VTiCoSi2 [I-4m2] by PBE => net magnetic moment μ 0.44 Bohr magnetons per atom
monoclinic BaSeS [No. 9] by r2SCAN => lowest q = 0 optical phonon frequency ν_opt (minus sign if imaginary) 54.96 1/cm